Calculated properties

formula; space group; case; method; remark; result
amorphous SiO₂ (4.1 OH/nm²); -; "etch step (*O)2SiF2 + HF(g) → (*O)SiF3 + *OH (HF breaking the Si-O back bond, with a neighbouring group of the surface as the proton's relay; once the site has reacted with 1 HF), initial Si site coordination: 2 F at 1.57/1.58 Å + 2 O at 1.59/1.61 Å, A_cell = 1.45 nm²"; rev-vdW-DF2//r2SCAN+rVV10; "r2SCAN+rVV10 missed its lab check on barriers; a lower path may exist; one patch of a glass that a learned potential made; one site of one small amorphous model; the surface is metastable, as it has a lower form"; "activation barrier relative to the adsorbed state 1.95 eV; energy of the transition state relative to the isolated reactants 1.34 eV; reverse barrier 1.70 eV"
ZnCl2 adsorbed on hydroxylated β-Ga2O3(010), with 5.8 terminal OH and 5.8 bridging OH per nm²; -; coverage 0.73 per nm², intact; rev-vdW-DF2//r2SCAN+rVV10; "not checked against measurements; partly dissociated, with a bond stretched by over 18%"; adsorption energy (negative if bound) -1.57 eV
electron-impact production of I⁺ from gaseous WI with neutral W and 2 free electrons in the final state; -; -; PBE0-D3(BJ)//ωB97X-D3(BJ); "not checked against measurements; includes a large, rough spin-orbit shift; a ground state's spin is unsure"; E_th (thermochemical, 0 K) 13.27 eV
isolated neutral N–Tl atom pair; -; lowest state found, E(AB) − E(A) − E(B); scalar-relativistic LDA; not checked against measurements; "V(r = 0.2 Å) 8907.7 eV; V(r = 0.25 Å) 5532.2 eV; V(r = 0.3 Å) 3601.2 eV; V(r = 0.35 Å) 2425.0 eV; V(r = 0.4 Å) 1695.2 eV; V(r = 0.45 Å) 1221.5 eV"
reaction Ir(cod)(Cp)* + O* → Ir(cyclo[CCH2CH2CHCHCH2CH2CH])(Cp)* + OH* on Ir(111); -; cod: 1,5-cyclooctadiene; harmonic transition-state theory on optB88-vdW//rev-vdW-DF2; "the same calculation in rev-vdW-DF2 missed its lab check on barriers; a lower path, on which other bonds change too, may exist"; "log10 of the forward rate constant in s⁻¹ at 200 °C, per site at unit coverages 6.1; log10 of the forward rate constant in s⁻¹ at 300 °C, per site at unit coverages 7.3; log10 of the forward rate constant in s⁻¹ at 400 °C, per site at unit coverages 8.2; lg(k_rev/s⁻¹) at 300 °C, site-normalised, unit coverages -10.7"
V_O + F near the interface of a-Al₂O₃ on bixbyite In₂O₃(001); -; distance to interface 1: 4.7 Å, bixbyite In₂O₃ side; HSE06; "one site in one model; not checked against measurements"; "binding energy (positive if bound) relative to interstitial F 7.2 Å into the bixbyite In2O3 (Fermi level at the VBM of bixbyite In2O3) 0.43 eV; binding energy (positive if bound) relative to interstitial F 7.2 Å into the bixbyite In2O3 (Fermi level at mid-gap of bixbyite In2O3) 3.04 eV; binding energy (positive if bound) relative to interstitial F 7.2 Å into the bixbyite In2O3 (Fermi level at the CBM of bixbyite In2O3) 3.30 eV"
aqueous [Co(H3SiO4)(H2O)5]⁺; -; "octahedral, quartet, ligand bound by 1 O, protonated at O ×3; ligand, in any protonation state: silicate"; ωB97M-V/SMD//B3LYP-D4 with no outer waters; -; "WBI(Co–O_ligand) 0.25; smallest Wiberg bond order among the Co–OH2 bonds 0.14; maximum Co–OH₂ Wiberg bond index 0.15"
SiH₂Cl(ads) → SiHCl(ads) + H(ads) on Si-terminated Mo₃Si(110); -; -; optB88-vdW//rev-vdW-DF2; the same calculation in rev-vdW-DF2 missed its lab check; E_TS − E_IS, with the adsorbed reactant as initial state 0.22 eV
ZrSiO4; I41/amd; As on Zr's site; DD-RSH-CAM; this method missed its lab check; "(+/−) transition level above the valence band 2.81 eV; (+/−) transition level below the conduction band 5.17 eV"
surface reaction Mo(C₆H₆)(NH₂)(ads) → Mo(NH₂)(ads) + C₆H₆(ads) on Mo/N-terminated β-Mo₂N(001); -; -; r2SCAN+rVV10//rev-vdW-DF2; "the same calculation in rev-vdW-DF2 missed its lab check; DFT didn't follow the whole path"; E_TS − E_IS, with the adsorbed reactant as initial state 0.93 eV
cerium substituted for hafnium at the head-to-tail 90° domain wall on the (011) plane of HfO₂ (space group Pca2_1); -; b↔c twin (a,c,b), q = 0, defect at (0, 0, 0) of nonpolar parent cell, DW area 74 Å²/defect, O stays in its cation tetrahedron on DW motion; HSE06 on r2SCAN+rVV10 geometries; "not checked against measurements; the wall slides freely from some places"; "highest overall energy barrier for domain-wall motion past the defect in the easier direction 0.135 eV; overall energy barrier for the domain wall to pass the defect, harder direction 0.196 eV"
amorphous Si₅₂N₅₆H₁₆ (a model of Si-rich SiN:H at 13 at.% H concentration); -; reaction Si-N + HF → Si-F + H-N of one molecule with one Si-N bond, min. found across such bonds; PBE0-D3(BJ) on r2SCAN+rVV10 geometries; "the same calculation in r2SCAN+rVV10 missed its lab check on reaction energies; the glass is a bond-switching model"; reaction energy ΔE referenced to the isolated molecule and the bare glass, negative if favorable -1.83 eV
gaseous MoClBr4; -; name: tetrabromochloromolybdenum; ωB97X-D3(BJ); -; "Hirshfeld charge q(Mo) 0.55 e; Hirshfeld charge q(Cl) -0.03 e; Hirshfeld (stockholder) charge of each Br atom -0.13 e; Hirshfeld spin on Mo 0.85; Hirshfeld spin on Cl -0.01; spin population (Hirshfeld) of each bromine atom 0.04"
trigonal yttrium oxyfluoride; -; H_{F} defect, Δμ_i = 0 for all elements, relative to the elemental phases; rev-vdW-DF2 with HSE06 band edges; not checked against measurements; "defect formation energy at mid-gap 5.03 eV; favored charge state for the Fermi level at the gap center 0.00 e"
bare TiN(100); -; ordered monolayer of the carboxylic acid C7H6O2 (R-COOH → RCOO* + ½ H2, R = phenyl), 3.74 molecules per nm², 1 per cell; rev-vdW-DF2; this kind of calculation missed its lab check; film thickness from the topmost atom of the uncoated substrate to the topmost atom of the monolayer, ignoring hydrogen 6.9 Å
H-covered Si(001)-(2×1) with rebonded SB step edges, apart from the reacting sites; -; reaction SiH3Cl(g) → SiH2Cl* + H* (dissociative adsorption) at two neighbouring rebonded atoms at a step's foot (bare Si and bare Si), 4.73 nm² surface cell; HSE06-D3(BJ)//r2SCAN+rVV10; not checked against measurements; "adsorption energy before reaction, E(adsorbed) − E(separated) -0.46 eV; reaction energy from separated reactants to product -2.72 eV"
amorphous InGaZnO4 of low density (5.24 g/cm³); -; O atom (bonded to 4 In at 2.14 to 2.22 Å), defect-free, quenched sample 6; HSE06 on r2SCAN geometries; "such values missed their lab check; a learned potential made the glass; the sign means little, as η is near 1"; ¹⁷O quadrupolar coupling constant C_Q 1.97 MHz
gaseous MoO2H2; -; name: dihydridodioxomolybdenum; binary-encounter-Bethe (BEB) theory on Hartree-Fock orbitals with an ωB97M-V threshold; "not checked against measurements; Hartree-Fock's electronic state may differ from DFT's"; "peak electron-impact total ionization cross section (TICS) 7.11 Å²; electron energy at the ionization cross section maximum 91 eV"
wurtzite zinc oxide; P6₃mc; Nᵢ defect, total spin moment of 0 μB in the +3 charge state and 1 μB in the +2 charge state; r²SCAN; "the same atoms are lower as another defect; a lower electronic state was found; one charge is never the lowest (negative U); one charge would lose its carrier to a band; such barriers missed their lab check, and real ones can be far lower"; classical barrier for hole capture at charge state +2 (configuration-coordinate diagram) 0.42 eV
gas-phase reaction TiCl(OMe)3 → TiCl(OMe)2 + OMe; -; -; ωB97M-V//PBE0-D3(BJ); "not checked against measurements; unsure, as CCSD(T) disagrees"; "bond dissociation energy at 298 K (as an enthalpy) 369.7 kJ/mol; Gibbs free energy of reaction at 298 K and 1 bar 315 kJ/mol; Gibbs free energy of reaction at 500 K and 1 bar 276 kJ/mol; Gibbs free energy of reaction at 700 K and 1 bar 236 kJ/mol"
amorphous In-Ga oxide (In:Ga = 2:1); -; "In atom (with a share of the trapped electrons; neighbours O at 2.09, 2.14, 2.17 and 2.37 Å; nearest metal Ga at 2.91 Å; 1.74 Å from the defect) at an O vacancy (charge 0; the missing O was bonded to 1 In and 2 Ga; nearest metals In at 1.7 Å, Ga at 1.8 Å, Ga at 2.5 Å, Ga at 3.3 Å and In at 3.4 Å)"; r²SCAN; "such values missed their lab check, which had only other elements; a learned potential made the glass; includes a lasting rearrangement of the glass"; "¹¹⁵In quadrupolar coupling constant C_Q 400 MHz; electric field gradient asymmetry parameter 0.12"
gaseous Ru(C4H6)(CO)2; -; name: (butadiene)dicarbonylruthenium; ωB97M-V without VV10//ωB97X-D3(BJ); -; electric dipole moment 2.34 D
α-germanium; -; Y_{Ge} defect, charge state -1, off-center Y, free-carrier scattering neglected; HSE06 (partly with r2SCAN force constants) + T-matrix and Boltzmann transport; "the same calculation in r2SCAN missed its lab check on dopants that give free carriers; from a small supercell, whose images affect the defect strongly; rough, as an atom is too loosely held to be harmonic"; "lattice contribution to the thermal conductivity at 300 K with 1 × 10¹⁷ defects per cm³ 65.9 W/m·K; lattice thermal conductivity at 300 K for a defect concentration of 1 × 10¹⁸ cm⁻³ 62.5 W/m·K; lattice heat conductivity for 1 × 10¹⁹ defects per cubic centimeter at 300 K 49.0 W/m·K; phonon thermal conductivity at 300 K and a defect density of 1 × 10²⁰ cm⁻³ 23.4 W/m·K"
perovskite SrTiO₃ with 1 Sr replaced by Ba in a supercell of 4 formula units; -; film orientation: (001), biaxial strain: +1%, SG: Pm, axes: pseudocubic, a ≤ b; LDA; "the same calculation in r2SCAN+rVV10 missed its lab check; for one orientation of the dopants; the cell is polar, so this may be a frozen ferroelectric's response; r2SCAN+rVV10 missed a lab check of how strain shifts anatase's soft mode; omits the quantum motion that keeps real SrTiO3 non-polar"; "soft-mode frequency along the a axis 102 cm-1; polar soft-mode frequency ω_SM along b 102 cm-1; soft phonon frequency for polarization along c 98 cm-1; relative contribution of the soft mode to the lattice dielectric constant along a 0.18; fractional soft-mode contribution to ε_ion along b 0.13; fraction of the c-axis ionic permittivity due to the soft mode 0.26"